{"formula": "Cu", "sg": "Fm-3m", "case": "(100) cleavage through a layer of interstitial B, 3.92 B per nm² or 1 per 4 primitive cells of the plane, neutral cell, cut between atomic planes 1.79 Å apart, with B in the crystal before cleaving", "xc": "DFT-r2SCAN", "B Bader charge [e]": -0.22, "nearest B–Cu separation [Å]": 1.91}
{"formula": "substitutional B on the Ti site in amorphous Ti38B25N37", "case": "mean over sites", "xc": "DFT-r2SCAN", "remark": "a learned potential made the glass", "net Bader charge of B [e]": 1.58, "volume of the Bader basin of B [Å³]": 4.5, "magnetic moment per B atom [Bohr magnetons]": 0, "d_NN of B [Å]": 1.47}
{"formula": "F/a-HfO2 at 6.7 F atoms nm⁻²", "case": "B atom (bonded to 3 Cl, and to O of the surface) of intact adsorbed BCl3, coverage 0.84 per nm²", "xc": "r²SCAN on r²SCAN+rVV10 geometries", "remark": "one small patch, and a learned potential made the glass; the surface is metastable, as it has a lower form", "ground-state q_Bader(B) [e]": 2.13, "QTAIM charge of B in the presence of the core hole, including the hole's charge [e]": 0.97, "Bader electron gain ΔN of the adsorbate in response to core ionization (overestimates the transferred charge)": 0.48}
{"formula": "Al1 C1 Ta2", "sg": "P6_3/mmc", "case": "bound B–vacancy pair, with the vacancy on the Al site,, B next to 4 Al and 6 Ta", "xc": "DFT-r2SCAN", "B Bader charge [e]": -1.34, "Bader atomic volume of boron [Å³]": 17.0}
{"formula": "substitutional B on the Ta site in amorphous TaC", "case": "mean over sites", "xc": "DFT-r2SCAN", "remark": "a learned potential made the glass", "net Bader charge of B [e]": 0.95, "volume of the Bader basin of B [Å³]": 6.7, "magnetic moment per B atom [Bohr magnetons]": 0, "d_NN of B [Å]": 1.56}
{"formula": "substitutional B on the Ti site in amorphous Ti42Si8N50", "case": "mean over sites", "xc": "DFT-r2SCAN", "remark": "a learned potential made the glass", "net Bader charge of B [e]": 1.99, "volume of the Bader basin of B [Å³]": 3.0, "magnetic moment per B atom [Bohr magnetons]": 0, "d_NN of B [Å]": 1.49}
{"formula": "2H-AlN", "case": "nearest-neighbor Zr_Al–B_Al pair, charge +1, atom: B with 4 N at 1.63 to 1.70 Å, part of the defect", "xc": "DFT-r2SCAN", "B Bader charge q (ground state) [e]": 2.14}
{"formula": "hexagonal BN", "case": "nearest-neighbor V_N–Si_B pair, at the measured lattice, charge -2, atom: B with 2 N at 1.43 to 1.48 Å and 1 Si at 1.94 Å, 1.9 Å from the defect", "xc": "DFT-r2SCAN", "B Bader charge q (ground state) [e]": 0.80, "change in B Bader charge relative to the perfect crystal [e]": -1.42}